| Formula | Case | Theory | Remark | Mean phonon-defect scattering rate from the mass change alone (2 THz) [ns⁻¹] | Mean phonon-defect scattering rate from the mass change alone (3 THz) [ns⁻¹] | Mean phonon-defect scattering rate from the mass change alone (4 THz) [ns⁻¹] | Mean phonon-defect scattering rate from the mass change alone (6 THz) [ns⁻¹] | Mean phonon-defect scattering rate from the mass change alone (8 THz) [ns⁻¹] | Mean phonon-defect scattering rate from the mass change alone (12 THz) [ns⁻¹] |
|---|---|---|---|---|---|---|---|---|---|
| 4H-silicon carbide | Be incorporated on the C sublattice, 4H polytype, quasi-cubic (k) C site, charge +4, Be relaxed off the site, like an interstitial beside a vacancy, no free-carrier scattering, 1e20 defects/cm³ | PBEsol (partly with r²SCAN force constants) + T-matrix and Boltzmann transport | the same calculation in r2SCAN missed its lab check on dopants that give free carriers; from a small supercell, whose images affect the defect strongly | 0.00091 | 0.0046 | 0.015 | 0.084 | 0.35 | 0.45 |